Slip by 1/2[11-1] on (112) in RhAl (space group Pm-3m) was studied in r²SCAN, where its slip vector magnitude equals 2.580 Å.